Compound; Method; Remark; Result
Ti(NH2)(HI)* formation from Ti(NH3)I* on N/Ti-terminated TiN(100); rev-vdW-DF2; the barrier may be too low, as DFT didn't follow the whole path; "length of the breaking N-H bond in the transition state 2.65 Å; length of the forming I-H bond in the transition state 1.66 Å; abs(ν_imag) at the TS, rigid slab 356 cm^-1; Bader charge on the adsorbate in the transition state (net) 0.54 e; zero-point energy contribution to the forward activation barrier -0.24 eV"
NH2 + O → NH + OH reaction with all species adsorbed on Mo(111); rev-vdW-DF2; -; "length of the breaking N-H bond in the transition state 1.37 Å; length of the forming H-O bond in the transition state 1.22 Å; abs(ν_imag) at the TS, rigid slab 1381 cm^-1; Bader charge on the adsorbate in the transition state (net) -1.60 e; zero-point energy contribution to the forward activation barrier -0.15 eV"
reaction Mo((CH3)3CN)2(NH)* → Mo((CH3)3CN)2N* + H* on Mo/N-terminated β-Mo2N(001); rev-vdW-DF2; the program warned about an electronic state; "length of the breaking N-H bond in the transition state 1.43 Å; abs(ν_imag) at the TS, rigid slab 1259 cm^-1; Bader charge on the adsorbate in the transition state (net) -1.32 e; zero-point energy contribution to the forward activation barrier -0.20 eV"
the reaction Ta(NH)F* → TaNF* + H* on N-terminated ε-TaN(10-11); rev-vdW-DF2; -; "length of the breaking N-H bond in the transition state 1.31 Å; abs(ν_imag) at the TS, rigid slab 1264 cm^-1; Bader charge on the adsorbate in the transition state (net) 0.11 e; zero-point energy contribution to the forward activation barrier -0.14 eV"
surface reaction NH3_ads → NH2_ads + H_ads on single-crystal Ru(0001); rev-vdW-DF2; -; "length of the breaking N-H bond in the transition state 1.42 Å; abs(ν_imag) at the TS, rigid slab 1206 cm^-1; Bader charge on the adsorbate in the transition state (net) -0.11 e; zero-point energy contribution to the forward activation barrier -0.18 eV"